Calculated properties

Within r2SCAN+rVV10, SiH4 on fluorinated rutile TiO2(110) (5.2 terminal F and 5.2 bridging F per nm²) (coverage 0.87 per nm², intact) (remark: the surface is metastable, as it has a lower form; at best metastable, as a reacted form is lower in r2SCAN+rVV10) is found to have a closest-contact distance between adsorbate Si and surface F atoms not bonded to each other of 3.08 Å and a maximum change in Si–H bond length upon adsorption of 0.002 Å.
the gas-phase dissociative ionization e⁻ + SbH2(NEtMe) → SbH(NEtMe) + H⁺ + 2 e⁻ was studied in ωB97M-V//ωB97X-D3(BJ) (remark: not checked against measurements), where its thermodynamic energy threshold E_thr at 0 K equals 16.09 eV.
The removal of one surface atom as H2O(g) on originally adsorbate-free amorphous HfO2 following an uptake of 10.0 HCl per nm² (1.20 nm² cell) was studied in RPBE//r2SCAN+rVV10 (remark: not checked against measurements; a rebuilt layer, which a real surface needn't reach; an upper bound; one patch of a glass that a learned potential made), where its removal energy of the most easily removed site found, with surface species providing any ligands equals 0.23 eV.
an isolated K⁰–Ge⁰ atom pair (lowest electronic state found, relative to the separate atoms) was studied in scalar-relativistic PBE0 (remark: not checked against measurements), where its energy relative to the separated atoms at R = 0.5 Å equals 1155.0 eV, its energy relative to the separated atoms at R = 0.6 Å equals 625.2 eV, its energy relative to the separated atoms at R = 0.7 Å equals 370.0 eV, its energy relative to the separated atoms at R = 0.8 Å equals 235.7 eV, its energy relative to the separated atoms at R = 0.9 Å equals 156.5 eV and its energy relative to the separated atoms at R = 1 Å equals 105.0 eV.
Within r2SCAN+rVV10, Ti-substituted HfO2 with the tetragonal P42/nmc structure and an Ti cation fraction of 12.5% (clamped to the polar phase's (001) plane at +2% biaxial strain, in its own lowest orientation, one quasi-random Hf28Ti4O64 cell) (remark: the tetragonal cell is distorted, and is tetragonal only on average) is found to have a Z*(Ti), mean of 5.15 e, a Z*(Hf), mean of 5.24 e and a Z*(O), mean of -2.62 e.
Within DD-PBE0 on HSE06 geometries, the N–As complex (N_{i}–As_{Si}) in silicon-I (charge +1, spin 1/2, about C1 symmetry, nucleus: Si with 4 Si at 2.37 to 2.46 Å, 3.3 Å from the atom with the most spin) (remark: this charge is never the stable one; the isotropic part lacks core polarization) is found to have a ²⁹Si isotropic hyperfine coupling constant of -98.4 MHz and an anisotropic ²⁹Si hyperfine constant b (A∥ = a + 2b) of -3.63 MHz.
Within HSE06 (partly with r2SCAN force constants) + T-matrix and Boltzmann transport, a substitutional Sn impurity at the Zr site (SnZr) in monoclinic zirconia (neutral, averaged over directions) (remark: the same calculation in r2SCAN missed its lab check; the host's anharmonic force constants fit less well than usual) is found to have a concentration of defects at which the phonon thermal conductivity at 300 K falls by 10% of 1.2e+20 cm^-3.
the first intermediate (INT1) in the aqueous reaction of H3PO4 with Si(NH2)3-NHSi(NH2)3 (silicon nitride cluster model, Si-N scission) (3 further explicit waters, etchant at 1 mol/L, associative path; at this point: adduct) was studied in ωB97M-V/SMD//B3LYP-D4, where its Wiberg bond order between the central Si and the leaving N equals 0.73, its intrinsic atomic orbital (IAO) charge on the Si center equals 1.72 e, its intrinsic atomic orbital (IAO) charge of the departing nitrogen equals -1.18 e and its Wiberg bond order (WBO) of the new silicon–oxygen bond equals 0.52.